Computed values

When one impact of a neutral 50 eV Ar atom on a-SiO2 (free OH areal density 1.4 nm⁻²) (incidence angle 75° to the normal, impact parameters 1.09 Å (O, 0.7 Å below the top) and 0.87 Å (Si, 1.7 Å below the top), 0 K) is calculated with r²SCAN molecular dynamics (remark: the total energy wasn't well conserved; one trajectory, not a mean; a learned potential made the glass), the greatest recoil energy of any of the slab's O atoms is 4.05 eV, the greatest recoil energy of any of the slab's Si atoms is 8.13 eV and the greatest recoil energy of any of the slab's H atoms is 0.27 eV.